First-principles data

## Gd3Si2O6Cl5 in C2/m
r²SCAN results
B$_0$: 54 GPa

## GeNb$_2$Te$_4$ in P2$_1$/c, #14
r2SCAN+rVV10 results
total magnetic moment per atom: 0.00 μB per atom

## Ta$_3$Au$_2$N$_2$ in P6$_3$/mmc, #194, (0001) facet
r²SCAN results
surface energy per unit area: 1.09 J m⁻²

## Sc$_2$Ti$_6$N$_7$ in Fm-3m, #225
r²SCAN results
shear modulus: 169 GPa
elastic modulus: 409 GPa